Computed values

amorphous InGaZnO₄ quenched at 3 K/ps, O atom (bonded to 2 In and 2 Zn; 3.77 Å from the defect) at interstitial H (charge -1; as a hydroxyl; nearest metals Ga at 2.2 Å, In at 2.5 Å, Zn at 2.6 Å, Ga at 2.7 Å and Ga at 2.8 Å)
functional: LAK on r2SCAN geometries
remark: such values missed their lab check; a learned potential made the glass; it may ionize in a larger cell; metals trap two of the electrons, and in HSE06 such forms are almost never as stable as charge +1; includes a lasting rearrangement of the glass; the sign means little, as η is near 1
¹⁷O quadrupole coupling constant (C_Q): -2.72 MHz